DFT results

band alignment in G0W0 (on r2SCAN's bands) run on Ra2PO2N2H (P212121), (001) facet finished: ionisation energy by G0W0 at the most stable face = 3.57 eV, electron affinity by G0W0 = -1.27 eV
DFT (r2SCAN) run on KRu2P2 (I4/mmm) finished: density = 4.98 g/cm³, energy above competing phases = -82 meV/atom, cohesive energy = 4.78 eV/atom, states at Fermi level = 0.43 per eV per atom
DFT-PBEsol run on LaFe2P2 (I4/mmm) finished: shear modulus = 84 GPa, Young's modulus = 209 GPa
DFT (r2SCAN) run on CsNbTeO6 (Imma) finished: formation energy = -2.08 eV per atom
DFT (r2SCAN) run on Co2SiP5 (C2/m), (010) surface, slab: large finished: adsorption energy of H2O by r2SCAN = -0.63 eV, adsorption energy of NH3 by r2SCAN = -1.09 eV, adsorption energy of H2O less that of NH3 by r2SCAN = 0.46 eV
DFT (r2SCAN) run on CsLa3SnTe3 (R3m) finished: bulk modulus = 33 GPa
r2SCAN+rVV10 run on CsTa3W4SnSb2 (C2/m) finished: formation energy = -0.14 eV per atom
r2SCAN+rVV10 run on Tl6W2TeO18 (P21) finished: shear modulus = 32 GPa, Young's modulus = 88 GPa
DFT (r2SCAN) run on CaOsO3 (Pnma), (121) surface finished: surface energy = 1.40 J/m²
r2SCAN+rVV10 run on MoGa2 (Cmcm) finished: bulk modulus = 169 GPa
DFT (r2SCAN) run on Ba31O30(OH)Br (C2) finished: density = 5.84 g/cm³, energy above competing phases = 26 meV/atom, cohesive energy = 5.12 eV/atom
r2SCAN+U+rVV10 run on black dioptase (CuSiO3) (R-3) finished: largest atomic moment = 0.71 μB, magnetisation = 0.00 T, lead of parallel spins over the best other order = -14 meV per magnetic atom